DFT results

## corundum-type Mg4Ta2O9, substitutional F on the O site (F(O)), site 6f at 0.29 0 0.25
r²SCAN with HSE06 band edges results
unpaired electrons (charge +1): 0.00
unpaired electrons (charge 0): 1
unpaired electrons (charge -1): 0.00

## Cu1 Nb1 O3 (P21/c, monoclinic), antisite Cu on the Nb sublattice (Cu(Nb))
r²SCAN with HSE06 band edges results
remark: further charges may be stable
unpaired electrons (charge -2): 2
unpaired electrons (charge -3): 1
unpaired electrons (charge -4): 0.00

## Ca1 Cd1 Se4 Sn2 (P2/m, monoclinic), substitutional Cr on the Cd site (Cr(Cd))
r²SCAN+rVV10 with HSE06 band edges results
remark: further charges may be stable
unpaired electrons (charge +1): 3

## Ag1 In1 Mg2 Se4 (Cm, monoclinic), antisite Ag on the Mg sublattice (Ag(Mg)), site 2a at 0.23 0 0.58
r²SCAN+rVV10 with HSE06 band edges results
remark: further charges may be stable
unpaired electrons (charge 0): 1
unpaired electrons (charge -1): 0.00